{"formula": "amorphous Al2O3 film with TaN(001) top and bottom electrodes and 4.8 × 10¹⁴ cm⁻² of extra oxygen", "case": "O vacancy (2.0 Å into the amorphous Al2O3 from the electrode's outer plane; nearest its centre are Al at 1.6 Å, Ta at 2.0 Å and O at 2.6 Å) in a stack", "xc": "PBEsol on r2SCAN geometries", "remark": "atoms' shifts narrowly missed their lab check; one small model of the interface; the stack has a lower, rebuilt form; a lower structure may be missing", "initial-state Al 2p binding-energy shift caused by the defect (one atom 1.6 Å from the defect's centre) [eV]": 0.20, "initial-state Ta 4f binding-energy shift caused by the defect (one atom 2.0 Å from the defect's centre) [eV]": -0.41, "initial-state O 1s binding-energy shift caused by the defect (one atom 2.6 Å from the defect's centre) [eV]": 0.15, "initial-state O 1s binding-energy shift caused by the defect (one atom 2.7 Å from the defect's centre) [eV]": 0.05, "initial-state N 1s binding-energy shift caused by the defect (one atom 2.8 Å from the defect's centre) [eV]": 0.34, "initial-state N 1s binding-energy shift caused by the defect (one atom 3.0 Å from the defect's centre, the lower in value of 2 sorts there) [eV]": 0.02}
{"formula": "Al2O3 on Al0.25Ga0.75N(0001)", "case": "O vacancy (charge +2; 0.8 Å into the amorphous Al2O3 from the interface at the Ga face (0001) of Al0.25Ga0.75N; nearest its centre are Al at 2.1 Å, O at 2.2 Å and Al at 2.2 Å) in a stack", "xc": "PBEsol on HSE06 geometries", "remark": "atoms' shifts narrowly missed their lab check; one small model of the interface; the glass has partly ordered", "initial-state Al 2p binding-energy shift caused by the defect (one atom 2.1 Å from the defect's centre) [eV]": 1.07, "initial-state O 1s binding-energy shift caused by the defect (one atom 2.2 Å from the defect's centre) [eV]": 1.53, "initial-state Al 2p binding-energy shift caused by the defect (one atom 2.2 Å from the defect's centre) [eV]": 0.90, "initial-state Ga 2p binding-energy shift caused by the defect (one atom 2.2 Å from the defect's centre) [eV]": 1.71, "initial-state O 1s binding-energy shift caused by the defect (one atom 2.5 Å from the defect's centre, the lower in value of 2 sorts there) [eV]": 1.06, "initial-state O 1s binding-energy shift caused by the defect (one atom 2.5 Å from the defect's centre, the higher in value of 2 sorts there) [eV]": 1.18}
{"formula": "amorphous Al2O3 film with TiN(001) top and bottom electrodes and 5.2 × 10¹⁴ cm⁻² of extra oxygen", "case": "interstitial O (2.1 Å into the amorphous Al2O3 from the electrode's outer plane; nearest its centre are O at 0.0 Å, Al at 1.9 Å and Ti at 1.9 Å) in a stack", "xc": "PBEsol on r2SCAN geometries", "remark": "atoms' shifts narrowly missed their lab check; one small model of the interface; the stack has a lower, rebuilt form; includes a wider rearrangement of the stack; atoms move off their sites", "initial-state Al 2p binding-energy shift caused by the defect (one atom 1.9 Å from the defect's centre) [eV]": 0.23, "initial-state Ti 2p binding-energy shift caused by the defect (one atom 1.9 Å from the defect's centre) [eV]": -0.19, "initial-state Ti 2p binding-energy shift caused by the defect (one atom 2.1 Å from the defect's centre) [eV]": 0.97, "initial-state O 1s binding-energy shift caused by the defect (one atom 2.5 Å from the defect's centre) [eV]": -0.45, "initial-state O 1s binding-energy shift caused by the defect (one atom 2.7 Å from the defect's centre) [eV]": -0.04, "initial-state O 1s binding-energy shift caused by the defect (one atom 2.9 Å from the defect's centre) [eV]": 0.11}
{"formula": "amorphous InGaZnO4 with an amorphous Al2O3 overlayer", "case": "O vacancy with added 2 F (charge 0; 5.6 Å into the amorphous Al2O3 from the interface; nearest its centre are F at 1.4 Å, Al at 1.7 Å and O at 1.9 Å) in a stack", "xc": "PBEsol on HSE06 geometries", "remark": "atoms' shifts narrowly missed their lab check; one small model of the interface", "initial-state Al 2p binding-energy shift caused by the defect (one atom 1.7 Å from the defect's centre) [eV]": 0.42, "initial-state O 1s binding-energy shift caused by the defect (one atom 1.9 Å from the defect's centre, the lower in value of 2 sorts there) [eV]": 0.27, "initial-state O 1s binding-energy shift caused by the defect (one atom 1.9 Å from the defect's centre, the higher in value of 2 sorts there) [eV]": 0.60, "initial-state Al 2p binding-energy shift caused by the defect (one atom 2.1 Å from the defect's centre) [eV]": 0.22, "initial-state Al 2p binding-energy shift caused by the defect (one atom 2.3 Å from the defect's centre) [eV]": 0.38, "initial-state O 1s binding-energy shift caused by the defect (one atom 2.3 Å from the defect's centre) [eV]": 0.20}
{"formula": "amorphous Al2O3 on amorphous InGaZn4O7", "case": "C on O's site with added H (charge -1; 1.6 Å into the amorphous InGaZn4O7 from the interface; nearest its centre are C at 0.5 Å, H at 0.5 Å and Zn at 2.0 Å) in a stack", "xc": "PBEsol on HSE06 geometries", "remark": "atoms' shifts narrowly missed their lab check; one small model of the interface; a lower structure may be missing", "initial-state Al 2p binding-energy shift caused by the defect (one atom 2.9 Å from the defect's centre) [eV]": -0.18, "initial-state O 1s binding-energy shift caused by the defect (one atom 3.0 Å from the defect's centre) [eV]": -0.19, "initial-state Zn 2p binding-energy shift caused by the defect (one atom 3.2 Å from the defect's centre) [eV]": -0.11, "initial-state O 1s binding-energy shift caused by the defect (one atom 3.2 Å from the defect's centre) [eV]": -0.37, "initial-state O 1s binding-energy shift caused by the defect (one atom 3.3 Å from the defect's centre, the lower in value of 2 sorts there) [eV]": -0.44, "initial-state O 1s binding-energy shift caused by the defect (mean over 2 atoms 3.3 Å from the defect's centre, the higher in value of 2 sorts there) [eV]": -0.35}
{"formula": "amorphous SiO2 with an amorphous Al2O3 overlayer", "case": "interstitial H (charge +1; 4.0 Å into the amorphous Al2O3 from the interface; nearest its centre are H at 0.0 Å, O at 1.0 Å and O at 2.2 Å) in a stack", "xc": "PBEsol on HSE06 geometries", "remark": "atoms' shifts narrowly missed their lab check; one small model of the interface", "initial-state Al 2p binding-energy shift caused by the defect (one atom 2.7 Å from the defect's centre) [eV]": 0.55, "initial-state O 1s binding-energy shift caused by the defect (one atom 2.8 Å from the defect's centre) [eV]": 0.58, "initial-state Al 2p binding-energy shift caused by the defect (one atom 2.9 Å from the defect's centre) [eV]": 0.45, "initial-state O 1s binding-energy shift caused by the defect (one atom 3.0 Å from the defect's centre) [eV]": 0.56, "initial-state Al 2p binding-energy shift caused by the defect (one atom 3.0 Å from the defect's centre) [eV]": 0.54, "initial-state O 1s binding-energy shift caused by the defect (mean over 2 atoms 3.1 Å from the defect's centre, the lower in value of 2 sorts there) [eV]": 0.60}